First-principles data

compound; symmetry; case; method; result
Y2Cu2Sb; No. 127; 121Sb Mössbauer resonance; r2SCAN; "isomer shift against InSb (Sb) 1.50 mm/s; quadrupole coupling (Sb) 7.56 mm/s; field gradient Vzz (Sb) -17.2 ×10²¹ V/m²; field gradient's asymmetry (Sb) 0.00"
Ca2IrPd3As4; No. 115; -; r2SCAN; "mean Bader charge (Ca) 1.46 e; mean Bader charge (Ir) -0.64 e; mean Bader charge (Pd) -0.44 e; mean Bader charge (As) -0.24 e"
Na2LiI3; No. 71; -; r²SCAN+rVV10; "quadrupole coupling size (Li) 0.017 MHz; highest NQR line (Li) 0.009 MHz"
CrTa2O5N; No. 31; -; r²SCAN+U; "energy above hull 41 meV/atom; density 8.35 g/cm³; formation energy with spin-orbit coupling -2.615 eV/atom"
PtAu2; No. 164; -; r2SCAN; "shear modulus 36.5 GPa; Young's modulus 103 GPa; Poisson ratio 0.41; density 19.6 g/cm³; hydrostatic bulk modulus 191 GPa; universal anisotropy index 1.2"
Ba2MgPt4Ge3; No. 115; -; r2SCAN; "width of hyperbolic range 0.00 eV; mean interband ε2 from 800 to 2500 nm 29"
Ba2Ag4Zn3Al; No. 115; -; r2SCAN; states at the Fermi level 0.46 per eV per atom
RbPaSe2S; P4/mmm; -; r²SCAN+rVV10; "field gradient Vzz (Se) -1.89 ×10²¹ V/m²; field gradient's asymmetry (Se) 0.53; field gradient Vzz (S) -1.35 ×10²¹ V/m²; field gradient's asymmetry (S) 0.00; quadrupole coupling size (S) 2.27 MHz; highest NQR line (S) 1.14 MHz"